Calculations on C2H6N2O [P21/c] with r2SCAN+rVV10 shifted to the HSE06 gap yield a principal index of refraction at λ = 589 nm with vibration direction 9° from c of 1.52, a RI at 589 nm (along b) of 1.67 and a n(589 nm) nearly ⊥ bc of 1.68.